- ScInO3 (space group P63/mmc), at 300 K: r2SCAN meta-GGA cubic anharmonic force as a percentage of the harmonic force at classical thermal displacements 16, percentage share of four-phonon interactions in the scattering of heat-conducting phonons 4, percentage contribution of tunneling to thermal conductivity 3
- AgAlSeS (space group I212121), at 300 K: r2SCAN meta-GGA cubic anharmonic force as a percentage of the harmonic force at classical thermal displacements 21, percentage share of four-phonon interactions in the scattering of heat-conducting phonons 32, percentage contribution of tunneling to thermal conductivity 22
- Na3BiMg2O6 (space group C2/m), calculated at 600 K: r2SCAN meta-GGA cubic anharmonic force as a percentage of the harmonic force at classical thermal displacements 22, percentage share of four-phonon interactions in the scattering of heat-conducting phonons 11, percentage contribution of tunneling to thermal conductivity 16
- Zr3Pd4Bi4 (space group I-42m), calculated at 600 K: r2SCAN meta-GGA cubic anharmonic force as a percentage of the harmonic force at classical thermal displacements 22, percentage share of four-phonon interactions in the scattering of heat-conducting phonons 8, percentage contribution of tunneling to thermal conductivity 4
- BiIn2IrO8 (space group Cmmm), at 300 K: r2SCAN meta-GGA cubic anharmonic force as a percentage of the harmonic force at classical thermal displacements 14, percentage share of four-phonon interactions in the scattering of heat-conducting phonons 10, percentage contribution of tunneling to thermal conductivity 2
- Ba2ZnSe3 (space group Pnma), at 300 K: r²SCAN+rVV10 cubic anharmonic force as a percentage of the harmonic force at classical thermal displacements 21, percentage share of four-phonon interactions in the scattering of heat-conducting phonons 6, percentage contribution of tunneling to thermal conductivity 10
- Zn3MnTe4 (space group P-43m), at 300 K: r²SCAN+rVV10 cubic anharmonic force as a percentage of the harmonic force at classical thermal displacements 21, percentage share of four-phonon interactions in the scattering of heat-conducting phonons 23, percentage contribution of tunneling to thermal conductivity 2
- Sr4Zr4O11 (space group Pm), calculated at 300 K: r2SCAN meta-GGA cubic anharmonic force as a percentage of the harmonic force at classical thermal displacements 16, percentage share of four-phonon interactions in the scattering of heat-conducting phonons 11, percentage contribution of tunneling to thermal conductivity 27